MAX-phase Zr₂InN, r2SCAN structure; DFT-r2SCAN; a-axis ρ₀λ figure of merit in the constant-mean-free-path approximation 19.0 ×10⁻¹⁶ Ω m²; ρ₀λ product along c (constant mean free path approximation) 16.2 ×10⁻¹⁶ Ω m²; constant-mean-free-path ρλ (harmonic mean over the three principal axes) 18.0 ×10⁻¹⁶ Ω m²
single Rh adatom on β-Si3N4(0001) with 6.0 Si-H and 6.0 NH per nm², including any reaction with the surface; r²SCAN+rVV10 (remark: this method missed its lab check; it reacts with the surface, and a lower structure may well be missing); adatom binding energy E_b, free-atom reference (positive = bound) 3.05 eV
(0001)-oriented wurtzite AlN between short-circuited (110)-oriented TiN electrodes, 8 cation planes thick, rock-salt TiN strained to fit the film, abrupt single-domain model; LDA on r²SCAN+rVV10 geometries (remark: the same calculation in r2SCAN+rVV10 missed its lab check; the electrode is strained by up to 6.0%; includes any change in the interface's bonding); switching-induced shift of the electron injection barrier (P away from minus toward the electrode) 1.40 eV
diamond cubic silicon, (Zn_Si + Feᵢ) complex, net spin 4 μB at charge 0 and 3 μB at charge -1; DFT-r2SCAN (remark: such energies were too low in their lab check); vertical PL energy, conduction band electron captured by the defect at q = 0 0.21 eV; vertical electron photoionization energy of the defect in charge state -1 0.35 eV; vertical luminescence energy for valence-band hole capture, initial defect charge -1 0.43 eV; E_abs for hole photoemission to the valence band from q = 0 (vertical) 0.56 eV
AlFI₃(ads) on Al₃Ta(110) with Al termination; rev-vdW-DF2 (remark: this method missed its lab check; an adsorbate has partly split; some starts fell apart, so it may be short-lived); reaction energy to form it from solid aluminum and gaseous HF, HI and H₂ -6.66 eV
reaction SiCl* + H* → HCl* + Si* on Ru(0001); harmonic transition-state theory on optB88-vdW//rev-vdW-DF2 (remark: the same calculation in rev-vdW-DF2 missed its lab check on barriers; probably too high; only an estimate, as no saddle converged); log10 of the forward rate constant in site⁻¹ s⁻¹ at 200 °C and unit coverages -5.9; log10 of the forward rate constant in site⁻¹ s⁻¹ at 300 °C and unit coverages -2.2; log10 of the forward rate constant in site⁻¹ s⁻¹ at 400 °C and unit coverages 0.5; log10 of the reverse rate constant in s⁻¹ at 300 °C, per site at unit coverages 11.0
single Co atom on free-standing ML 1H-NbS₂ with one empty S column; rev-vdW-DF2 (remark: the same calculation in r2SCAN+rVV10 missed its lab check); −ΔE_ads at the most stable site, relative to the free atom 5.05 eV; E_TS (through-sheet penetration, free atom = 0) -3.74 eV; adsorption energy at the most stable site relative to bulk Co, negative if more stable than the bulk 0.12 eV; energy change on moving one Co atom from the bulk to the transition state for crossing the sheet 1.43 eV; most favorable site energy, adatom on the perfect sheet as reference -0.45 eV; E_TS for penetration vs. adatom on the pristine sheet 0.87 eV
gaseous Si(CH2SiMe3)F3, name: trifluoro(trimethylsilylmethyl)silane; binary-encounter-Bethe (BEB) theory on Hartree-Fock orbitals with an ωB97M-V threshold (remark: not checked against measurements); total electron impact ionisation cross-section at 12 eV 0.283 Å²; total electron impact ionisation cross-section at 15 eV 1.31 Å²; total electron impact ionisation cross-section at 20 eV 4.81 Å²; total electron impact ionisation cross-section at 30 eV 11.1 Å²; total electron impact ionisation cross-section at 50 eV 16.7 Å²; total electron impact ionisation cross-section at 70 eV 18.3 Å²
reaction AlCpI2* → AlI2* + (Cp)* on Al/Rh-terminated RhAl(110); harmonic transition-state theory on optB88-vdW//rev-vdW-DF2 (remark: the same calculation in rev-vdW-DF2 missed its lab check on barriers; a pose with a barely broken bond is lower; close to its periodic image, so may depend on the cell's size; the barrier may be far too high, as the path may not begin at the reactant's lowest pose; only an estimate, as no saddle converged); log10 of the reverse rate constant in s⁻¹ at 300 °C, per site at unit coverages 3.8
the gas-phase dissociative electron attachment e⁻ + C6F12O → CF3CF2C(O)C(CF3)2⁻ + F, parent molecule: perfluoro(2-methyl-3-pentanone); B2GP-PLYP-D3(BJ)//ωB97X-D3(BJ) (remark: not checked against measurements); minimum energy thermochemically required for the reaction at 0 K 0.12 eV
the reaction NbBr5* + SiCl3* → NbBr4* + SiBrCl3* on Si-terminated NbSi2(10-12); rev-vdW-DF2 (remark: this method missed its lab check; further bonds break past the saddle); activation energy relative to the separately adsorbed reactants 1.06 eV
amorphous Ga2O3, Ga atom (bonded to 5 O; 3.93 Å from the defect) at an O vacancy holding one H (charge +1; as H on metal; the missing O was bonded to 3 Ga; nearest metals Ga at 1.7 Å, Ga at 1.9 Å, Ga at 2.5 Å, Ga at 3.1 Å and Ga at 3.5 Å); DFT-r2SCAN (remark: not checked against measurements; a learned potential made the glass; without the cell's charged background, about 0.2 eV higher per unit of positive charge; with the core hole its sign may differ); initial-state Ga 1s core-level shift (CLS) from the mean Ga binding energy in the defect-free film 0.92 eV; Ga 1s binding energy shift in the initial-state approximation, relative to the same atom without the defect 0.01 eV
the gas-phase dissociative electron attachment e⁻ + TaH4 → TaH3⁻ + H; ωB97M-V//ωB97X-D3(BJ) (remark: not checked against measurements); minimum energy thermochemically required for the reaction at 0 K 2.20 eV
monoclinic HfO2 in P21/c, Ca on Hf's site next to N on O's site, charge +2, at a 3-fold site of O, C1 symmetry; PBEsol at r²SCAN's lattice; mean separation of the defect's nitrogen atom from 2 neighbouring oxygen atoms 1.367 Å
Ta₂C (tantalum hemicarbide) in P3̄m1, no. 164, neutral V_Ta; DFT-r2SCAN (remark: not checked against measurements); defect formation energy with the Ta chemical potential set to bulk Ta 5.46 eV
theta-Al2O3 in C2/m, vacancy of Al next to a vacancy of O, charge 0, spin 1/2, on the Al site with 4 O at a mean 1.77 Å and the O site with 3 Al at a mean 1.83 Å, about Cs symmetry, nucleus: Al with 4 O at 1.73 to 1.80 Å, 3.21 Å from the atom with the most spin; DFT-HSE06 (remark: the isotropic part lacks core polarization); ²⁷Al principal hyperfine constant A_ii (smallest in magnitude) 0.79 MHz; intermediate-magnitude principal value of the ²⁷Al hyperfine tensor -0.97 MHz; aluminum-27 A-tensor principal value with the largest magnitude -1.00 MHz